With SCAN, we obtain for Cr2 In1 in I4/mmm, no. 139 a calculated energy gap of 0.00 eV.

With HSE06, we obtain for ordered Mg0.5Cd0.5Se0.25Te0.75 in Amm2, no. 38 (under uniaxial strain of +1% in the [001] direction) a calculated energy gap of 1.92 eV.

Calculations on fluorite CdF2 in Fm-3m, no. 225 ((111) biaxial strain, ε∥ = +2.4%, ε⊥ = 0) with GW (G0W0@LDA) yield a calculated energy gap of 5.37 eV. As measured, unstrained CdF2 (Fm-3m) has a band gap of 8.0 eV (approximate).

Calculations on Al2 Ga1 N4 Y1 in C2/m, no. 12 with HSE06@PBE yield a calculated energy gap of 3.13 eV.

With GW (G0W0@PBE), we obtain for HfZrO4 in P-4m2 (-2% biaxial strain in the (001) plane) a calculated energy gap of 6.03 eV.

Calculations on ordered Ga0.2Al0.8Sb in Imm2, no. 44 with PBEsol yield a calculated energy gap of 0.90 eV. In experiments on Ga0.2Al0.8Sb (alloy, F-43m), the band gap is 1.49 eV (300 K, cast ingot, p-type 8.6e17 to 2.8e18 cm-3, optical).

Calculations on In1 N6 Sc2 Y3 in P2/m, no. 10 with HSEsol yield a calculated energy gap of 1.49 eV.

Calculations on high tridymite (SiO2) (at 4 GPa) with PBE yield a calculated energy gap of 5.43 eV. Experimentally, SiO2 (quartz, P3121) at ambient pressure has a band gap of 9.0 eV (approximate).